Simulation summary

the reaction chd* → cyclo[CH2CHCHCHCHCH]* + H* on Ru(0001) precovered with 5.9 CH3 per nm², 1.02 nm² cell, chd: 1,3-cyclohexadiene by harmonic transition-state theory on RPBE//rev-vdW-DF2 (remark: any barrier to entering the layer is left out; may be too fast, as any rise to the separated fragments isn't counted) → log10 of the reaction probability per collision from the gas (300 °C, if the layer doesn't block it) -15.6
(CH3)3CNH2* → (CH3)3CNH* + H* on Mo(110) already carrying 10.7 × 10¹⁴ O adatoms/cm², slab area 1.12 × 10⁻¹⁴ cm² per cell by harmonic transition-state theory on RPBE//rev-vdW-DF2 (remark: the layer has a lower arrangement that the search missed; the barrier may be too high, as the path starts above the reactants' lowest state; the layer rearranges into a higher form than its reference, and a lower one may exist; any barrier to entering the layer is left out; may be too fast, as any rise to the separated fragments isn't counted) → log10 of the reaction probability per collision from the gas (300 °C, if the layer doesn't block it) -16.1
reaction Ir(EtCp)(chd)* → Ir(chd)* + (EtCp)* on Ir(211) precovered with 1.6 (EtCp) per nm², 1.82 nm² cell, chd: 1,3-cyclohexadiene by harmonic transition-state theory on r2SCAN+rVV10//rev-vdW-DF2 (remark: the same calculation in rev-vdW-DF2 missed its lab check on clean surfaces' barriers; the barrier may be far too high, as the path may not begin at the reactant's lowest pose; may be too fast, as any rise to the separated fragments isn't counted) → log10 of the reaction probability per collision from the gas (300 °C, if the layer doesn't block it) 0.0
*H2O → *OH + *H on CH2CHCH2*-precovered Rh(211), 2.8 CH2CHCH2* nm⁻², slab area 1.07 × 10⁻¹⁴ cm² per cell by harmonic transition-state theory on rev-vdW-DF2 (remark: this method missed its lab check on clean surfaces' barriers; any barrier to entering the layer is left out) → log10 of the reaction probability per collision from the gas (300 °C, if the layer doesn't block it) -4.1